Computed values

With PBE, we obtain for the NaCl-type hafnium(IV) carbide(110) surface (t_film = 4.9 Å) a mean distance to the nearest neighbour of 2.269 Å, a distance between the film's outermost nuclei of 3.187 Å and a shortest distance between two atoms of 2.248 Å.

Calculations on the ordered In0.5Al0.5P(11-20) surface (P3m1, no. 156) (t_film = 6.0 Å) with PBEsol yield a mean distance to the nearest neighbour of 2.388 Å, a distance between the film's outermost nuclei of 4.556 Å and a shortest distance between two atoms of 2.318 Å.

With PBE, we obtain for the strontium cerium oxide(11-20) surface (P3m1, no. 156) (t_film = 3.9 Å) (remark: doubtful) a mean distance to the nearest neighbour of 2.161 Å and a shortest distance between two atoms of 2.089 Å.

Calculations on a (001) film of ZrSiO4 (about 8 Å thick, with Se for the outermost O) with PBEsol yield a mean distance to the nearest neighbour of 1.874 Å, a height between the outermost atoms of 8.752 Å and a distance from a replaced site to the nearest atom of the rest of the film of 2.261 Å.

Calculations on the AgInBi(010) surface (Imm2, no. 44) (t_film = 8.4 Å) with PBEsol yield a mean distance to the nearest neighbour of 2.939 Å, a distance between the film's outermost nuclei of 7.784 Å and a shortest distance between two atoms of 2.880 Å.

With PBE, we obtain for the iron palladium(11-20) surface (R-3m, no. 166) (t_film = 6.8 Å) a mean distance to the nearest neighbour of 2.574 Å, a distance between the film's outermost nuclei of 5.434 Å and a shortest distance between two atoms of 2.462 Å.

With PBEsol, we obtain for the monoclinic hafnium(IV) oxide(010) surface (t_film = 5.2 Å) a mean distance to the nearest neighbour of 1.969 Å, a distance between the film's outermost nuclei of 4.128 Å and a shortest distance between two atoms of 1.920 Å.

With PBEsol, we obtain for the Cr3S4(001) surface (C2/m, no. 12) (t_film = 10.4 Å) (remark: not the ground state) a mean distance to the nearest neighbour of 2.274 Å, a distance between the film's outermost nuclei of 9.716 Å and a shortest distance between two atoms of 2.188 Å.